DFT results

DFT (LDA) predicts that NiV2 (Fm-3m) has a volume of 13.6 Å3/atom. r²SCAN+D3(BJ) predicts that a freestanding sheet of SnMg2Se6Te has an electron affinity of 4.66 eV. PET-OMat-S (machine-learned potential) predicts that In2PAs (P-4m2) (+2% biaxial strain in the (100) plane) (remark: without LO-TO splitting) has a highest optical phonon frequency at Γ of 272 cm⁻¹. DFT-PBE gives LaAl4 (I4/mmm) an electronic density of states near the Fermi level (within about 0.2 eV) of 0.507 states/eV per atom, an orientationally averaged unscreened plasma frequency of 5.083 eV, a Drude ħω_p (ab-plane component) of 4.872 eV, a ħω_p,c of 5.481 eV, a ⟨ρλ⟩ (orientational average) of 12.84 10⁻¹⁶ Ω m² and a bulk resistivity × MFP, basal plane of 14.58 10⁻¹⁶ Ω m².